Computed values

We ran transition-state theory on rev-vdW-DF2//r2SCAN+rVV10 on the reaction Ru(tmm)(CO)3 → Ru(tmm)(CO)2* + CO (Ru(tmm)(CO)3 = tricarbonyl(trimethylenemethane)ruthenium) at a full inhibitor layer of butyltrihydroxysilane (bound by Si(nBu)(OH)3 + NH2* → SiC4H11O3* + NH3; 3.4 per nm²) on amorphous Si$_3$N$_4$ surface with 4.3 NH$_2$ nm⁻² and 4.3 NH nm⁻² (surface cell area 1.16 nm², p = 10 Pa) (remark: not checked against measurements; from a constrained structure, not a true saddle; its edge-sharing tetrahedra may be unusually reactive; one patch of a glass that a learned potential made; the final products' energy is unknown; the slab has a lower form; with estimated vibrations) and found that its lg(r$_{net}$ / s⁻¹) per site, competing pathways excluded, T = 150 °C is -51.1, its lg(r$_{net}$ / s⁻¹) per site, competing pathways excluded, T = 250 °C is -41.4 and its lg(r$_{net}$ / s⁻¹) per site, competing pathways excluded, T = 350 °C is -34.8.

When the dissociative attachment process e + ZrF$_2$(OH)$_2$ → F⁻ + ZrF(OH)$_2$ in the gas phase is calculated with ωB97M-V//ωB97X-D3(BJ) (remark: not checked against measurements), the thermochemical reaction threshold ΔE(0 K) is 3.37 eV.

We ran LAK on Pd5Cu5B2 [F-43m] (r2SCAN structure) and found that its Fermi velocity averaged over the Fermi surface is 4.49 ×10⁵ m/s.

When a Ta vacancy in theta-TaN is calculated with r2SCAN meta-GGA (remark: not checked against measurements), the relaxation volume is -3.6 Å³, the defect-induced magnetic moment change ΔM is 1.5 μB, the formation energy sensitivity to equibiaxial tensile strain in the (001) plane, ∂E$_{form}$/∂ε is -27 meV/% and the strain derivative of the defect formation energy under uniaxial tension along [100] is -10 meV/%.

When the gas-phase dissociative ionization e⁻ + InH(OtBu) → InH + OtBu⁺ (rearranged) + 2 e⁻ is calculated with CCSD(T)//ωB97X-D3(BJ) (remark: not checked against measurements), the thermochemical reaction threshold ΔE(0 K) is 7.90 eV.

We ran DD-r2SCAN + one-dimensional multiphonon theory with HSE06 coupling on interstitial Ag in monoclinic HfO2 [P21/c] (net spin 1 μB at charge 0 and 0 μB at charge -1) (remark: one charge is never the lowest (negative U); one vibration describes it poorly; near or past the s-wave limit, so it only shows fast capture; such values missed their lab check badly, and real capture can be far faster) and found that its direct nonradiative multiphonon electron capture cross section at T = 300 K, initial charge state 0 is 9.6e-14 cm².

When *RuCl(CO) decomposition to *RuCl + *CO over the Al-terminated (100) facet of RuAl already covered by 5.6 I adatoms per nm² (A = 1.07 nm²) is calculated with RPBE//rev-vdW-DF2 (remark: this method puts whole depositions too far uphill; the surface itself rearranges), the surface reaction energy ΔE, each adsorbate in its own cell is 0.95 eV.

When Re_Ir at the (111) CTB in Ir [Fm$\bar{3}$m] is calculated with r2SCAN meta-GGA (remark: this method missed its lab check; the reference site may not be converged), the Δγ per 1% of sites (dilute random solution estimate) is -7.3 mJ/m².

We ran ωB97X-D3(BJ) on gaseous Rh(Me-amd)(cod) (name: (1,5-cyclooctadiene)(N,N'-dimethylacetamidinato)rhodium) and found that its zero-point energy correction is 8.631 eV.

When an ordered monolayer of the phosphonic acid C18H39O3P (R-PO(OH)2 → RPO3H* + H*, R = octadecyl, H* on a surface anion) on alpha-phase Al$_2$O$_3$ with a clean exposed (0001) plane (packing density 5.11 molecules/nm², 1 per supercell) is calculated with BEEF-vdW on rev-vdW-DF2 geometries (remark: this kind of calculation missed its lab check; such changes were mostly too negative; protons moved, so the layer isn't quite the equation's product; includes a rearrangement of the surface), the vacuum level shift ΔE$_{vac}$ on coating, excluding band bending is -0.03 eV.

When the etch step (*Ge)2SiF2 + F(g) → (*Ge)SiF3 + *Ge• (F• breaking the Si-Ge back bond, from the Si side; once the site has reacted with 1 F2; Ge in place of three of the site's Si neighbours) on Si(100)-(2×1), with one F on each dimer atom (1.18 nm² cell) is calculated with HSE06-D3(BJ)//r2SCAN+rVV10 (remark: this method missed its lab check on barriers; a barrierless path may exist; its electronic state is in doubt; semilocal DFT tends to lower or remove radicals' barriers; the path was followed in a higher electronic state; the saddle covers only a later part of the step), the activation barrier relative to the initial state is 0.02 eV and the TS energy relative to separated reactants is -3.04 eV.

We ran GGA-PBEsol on wurtzite AlN with B on 8.33% of the cation sites and Y on 8.33% of the cation sites (stress-free, one quasi-random Al40B4Y4N48 cell) and found that its static k value perpendicular to the c-axis at fixed strain is 10.32 and its clamped static relative permittivity along the c axis is 11.60.

When substitutional Cr in W [Im$\bar{3}$m] is calculated with RPBE + defect scattering theory (remark: spin-orbit coupling would change it), the dilute-limit defect resistivity per at.% is 0.309 μΩ cm per at.%.

We ran r2SCAN+rVV10//rev-vdW-DF2 on the reaction Si3H8* + I* → SiH3SiH2SiH2* + HI* on Si-terminated ZrSi2(021) (axes c < a < b) (remark: not checked against measurements; a pose with a barely broken bond is lower) and found that its surface reaction energy ΔE, each adsorbate in its own cell is 0.58 eV.

We ran r2SCAN-D4//PBE0-D3(BJ) on the gas-phase reaction CHCl3 → CCl3 + H and found that its reaction enthalpy for bond cleavage at 298 K is 364.1 kJ mol⁻¹.

When an In atom (with a share of the trapped electrons; neighbours O at 2.05, 2.22, 2.31, 2.32 and 2.47 Å; nearest metal In at 2.84 Å; 2.14 Å from the defect) at an O vacancy (charge 0; the missing O was bonded to 3 In and 1 Zn; nearest metals In at 1.3 Å, In at 2.1 Å, Zn at 2.2 Å, In at 2.9 Å and Ga at 3.0 Å) in am-InGaZnO$_4$ is calculated with r2SCAN ΔSCF (remark: not checked against measurements; a learned potential made the glass), the In 3d core-level shift (CLS) from the mean In binding energy in the pristine film is -0.24 eV.

When Ge-H scission by F⁻(aq) (SiGe model cluster: GeH(SiH$_3$)$_2$-H) (reactants plus 3 explicit H2O, etchant conc. 1 M, direct non-adduct route) is calculated with ωB97M-V/C-PCM//B3LYP-D4 (remark: this method missed its lab check; ωB97M-V's barriers for Ge and SiGe are far above those from measured etch rates), the activation free energy at 25 °C (largest rise from the reactants or any earlier minimum) is 183.2 kJ mol⁻¹ and the per-bond log10 TST rate (rate in s⁻¹) for 1 M etchant at T = 25 °C is -19.3.

When 3-hexyne adsorbed on Cu$_2$O(100) with a bridging OH density of 5.6 nm⁻², as a model of the native oxide on Cu (supercell area of 1.43 nm²) is calculated with transition-state theory on r2SCAN+rVV10 (remark: not checked against measurements), the Arrhenius activation energy for molecular desorption (250 °C) is 0.70 eV, the log10 of the attempt frequency for molecular desorption in s⁻¹ at 250 °C is 16.8, the log10[k$_{des}$,mol (s⁻¹)] at 150 °C is 8.4, the log10[k$_{des}$,mol (s⁻¹)] at 250 °C is 10.1, the log10[k$_{des}$,mol (s⁻¹)] at 350 °C is 11.1 and the log10[k$_{des}$,mol (s⁻¹)] at 450 °C is 11.9.

When an O atom (bonded to 2 Ga and 2 Zn; 2.77 Å from the defect) at an O vacancy (charge 0; the missing O was bonded to 1 Ga and 2 Zn; nearest metals Zn at 1.3 Å, Ga at 1.8 Å, Zn at 2.8 Å, Ga at 3.0 Å and Zn at 3.1 Å) in gallium zinc oxide (amorphous, 2 Ga per 1 Zn) is calculated with r2SCAN meta-GGA (remark: not checked against measurements; a learned potential made the glass; includes a lasting rearrangement of the glass; with the core hole its sign may differ), the initial-state ΔBE(O 1s) vs. the O mean in the defect-free film is 0.72 eV and the O 1s binding energy shift without final-state effects, relative to the same atom in the absence of the defect is -0.04 eV.

We ran LAK on r2SCAN+rVV10 geometries on 2H-WS$_2$ (P63/mmc) with a substitutional Ta_W density of 5.7×10²⁰ cm⁻³ (3.12% of the W sublattice) (layered bulk crystal, periodic neutral dopants, pristine r2SCAN+rVV10 cell, no SOC) (remark: the same calculation in HSE06 missed its lab check) and found that its calculated ΔE$_g$ (undoped host, same hole density, jellium background) is 0.003 eV, its optical effective mass m*$_{opt}$ of the dopant-free host with as many holes and a uniform neutralizing background is 0.744 m₀ and its bare plasma energy of the undoped host with the same number of holes in jellium is 1.03 eV.

When gaseous V(vinyl)Cl3 (name: trichloro(vinyl)vanadium) is calculated with B2GP-PLYP-D3(BJ)//ωB97X-D3(BJ) (remark: not checked against measurements; spin-contaminated), the VDE of the anion is 3.83 eV.

We ran optB88-vdW//rev-vdW-DF2 on the reaction Ru(cod)* → Ru* + cod* on Ru(0001) (cod: 1,5-cyclooctadiene) (remark: this method puts whole depositions too far uphill) and found that its surface reaction energy ΔE, each adsorbate in its own cell is 0.10 eV.

When InGaZnO$_4$ (R3m) containing 3.1×10²¹ cm⁻³ of Ti_Ga defects (25% of Ga sites) (gallium and zinc occupying different crystal layers, neutral dopant superlattice, r2SCAN cell parameters of the undoped host, SOC excluded) is calculated with TASK on r2SCAN geometries (remark: not checked against measurements; dopant states pin the Fermi level, so the carrier count is an estimate), the mean energy of the second-lowest majority-spin Ti d level in the conduction band (above the valence band edge) is 4.76 eV, the bottom of the second-lowest majority-spin Ti d level in the conduction band (above the valence band edge) is 4.15 eV, the top of the second-lowest majority-spin Ti d level in the conduction band (above the valence band edge) is 5.10 eV, the filling of the second-lowest majority-spin Ti d level in the conduction band is 1 % and the share on Ti of the second-lowest majority-spin Ti d level in the conduction band is 74 %.

When the gas-phase reaction SbH2(OEt) → SbH3 + MeCHO is calculated with r2SCAN-D4//PBE0-D3(BJ) (remark: not checked against measurements), the Δ‡H at 298 K (one step) is 208.4 kJ mol⁻¹.